Simulation summary

crystal; space group; functional; direct absorption at 589 nm [per μm]; efficiency of an ideal solar cell 0.5 μm thick by direct absorption [%]
VIrSn; No. 216; r2SCAN shifted to the HSE06 gap; 87; 20.0
Rb3TaTe4; I-43m; r2SCAN+rVV10 shifted to the HSE06 gap; 4.2; 22.2
Sr₈ON₄; No. 216; r2SCAN+rVV10 shifted to the HSE06 gap; 4.4; 23.3
MgTaOsAl; F-43m; r2SCAN shifted to the HSE06 gap; 48; 13.9
AgCu₃Ta₄O₁₂; No. 204; r2SCAN shifted to the HSE06 gap; 19; 30.8
RbNbBr₆; No. 216; r2SCAN+rVV10 shifted to the HSE06 gap; 0.00; 15.0
cubic cesium hexaiodozirconate; -; r2SCAN+rVV10 shifted to the HSE06 gap; 0.00; 7.7
Rb₂PbGeI₆; No. 225; r2SCAN shifted to the HSE06 gap + spin-orbit coupling; 20; 8.5
Tl2CuInF6; Fm-3m; r2SCAN shifted to the HSE06 gap; 0.00; 12.6
K₂Pb₂S₃; No. 199; r2SCAN+rVV10 shifted to the HSE06 gap; 0.00; 16.6
LiLuNiSn; No. 216; r2SCAN shifted to the HSE06 gap; 57; 11.4
Sr₂AlRuO₆; No. 225; r2SCAN shifted to the HSE06 gap; 0.017; 8.9
Ca12Bi4PN3; Im-3m; r2SCAN shifted to the HSE06 gap + spin-orbit coupling; 15; 17.7
Mg6Bi2PN; Fm-3m; r2SCAN shifted to the HSE06 gap; 22; 29.8
Cs₃TaTe₄; No. 217; r2SCAN+rVV10 shifted to the HSE06 gap; 0.00; 17.9
AuIn₅S₈; No. 216; r2SCAN shifted to the HSE06 gap; 4.6; 13.4